GeZn$_3$(100) (I4/mmm), 8.1 Å slab by DFT (PBEsol) (remark: doubtful: it includes the strain energy of another functional's geometry) -> surface formation energy 0.8 J m-2
GeSiW(110) (I4mm), 4.6 Å slab by DFT (PBE) -> surface formation energy 1.9 J m-2
Cu2NiSn (Cmcm), (001) surface, 8.7 Å film by AM05 -> surface formation energy 1.5 J m-2
ScAlN2 (P4/mmm), (110) surface, 17.2 Å film by r2SCAN meta-GGA -> surface formation energy 1.1 J m-2
rutile VO2 (P42/mnm), (100) surface, 11.5 Å film by PET-OMat-S (machine-learned potential) -> surface formation energy 1.0 J m-2
Rh2O3(II)-type indium sesquioxide(010), 11.0 Å slab by r2SCAN+D3(BJ)-ATM -> surface formation energy 1.7 J m-2
Hg$_3$Se$_2$Te$_2$Zn(010) (Cm), 10.9 Å slab by WC (remark: doubtful: it includes the strain energy of another functional's geometry) -> surface formation energy 0.3 J m-2
alpha-quartz silicon dioxide(0001), 11.0 Å slab by PW91 (remark: doubtful: it includes the strain energy of another functional's geometry) -> surface formation energy 2.2 J m-2 [observed: SiO2 (quartz, P3121): mean surface energy 0.78 J/m² (powder)]